Computed values

r2SCAN on r2SCAN+rVV10 geometries run on bare monoclinic ZrO2(-111), C atom (in C9H21O3Ti; bonded to 3 H and C; one of 6 alike) of reacted Ti(OiPr)4 (split into C9H21O3Ti (on O and Zr) and C3H7O (on Zr)), coverage 0.56 per nm² (remark: other products may be lower) finished: Bader charge on C in the ground state = 0.04 e, Bader atomic charge q(C) in the core-hole final state, hole charge counted = -1.10 e, screening electrons gained by the adsorbate with the core hole (Bader count, which overstates charge transfer) = 0.12, initial-state C 1s CLS range over like atoms (max − min) = 0.31 eV
r2SCAN on r2SCAN+rVV10 geometries run on clean (110) surface of tungsten, C atom (bonded to H and 2 C, and to W of the surface; C-C 1.44 to 1.45 Å, C-surface W 2.52 Å; one of 2 alike) of intact adsorbed benzaldehyde, adsorbed at an areal density of 0.88/nm² finished: Bader charge on C in the ground state = -0.24 e, Bader atomic charge q(C) in the core-hole final state, hole charge counted = -1.23 e, screening electrons gained by the adsorbate with the core hole (Bader count, which overstates charge transfer) = 0.83
r2SCAN on r2SCAN+rVV10 geometries run on clean (111) surface of iridium, C atom (bonded to 2 H, N and C; C-N 1.46 Å, C-C 1.52 Å) of intact adsorbed Zr(NEtMe)4, adsorbed at an areal density of 0.63/nm² finished: Bader charge on C in the ground state = 0.35 e, Bader atomic charge q(C) in the core-hole final state, hole charge counted = -0.77 e, screening electrons gained by the adsorbate with the core hole (Bader count, which overstates charge transfer) = 0.47
r2SCAN on r2SCAN+rVV10 geometries run on clean (111) surface of rhodium, C atom (bonded to H and 2 C, and to Rh of the surface; one of 3 alike) of intact adsorbed Pt(MeCp)Me3, adsorbed at an areal density of 1.01/nm² (remark: partly dissociated, with a bond stretched by over 18%) finished: Bader charge on C in the ground state = -0.07 e, Bader atomic charge q(C) in the core-hole final state, hole charge counted = -1.14 e, screening electrons gained by the adsorbate with the core hole (Bader count, which overstates charge transfer) = 0.92, initial-state C 1s CLS range over like atoms (max − min) = 0.26 eV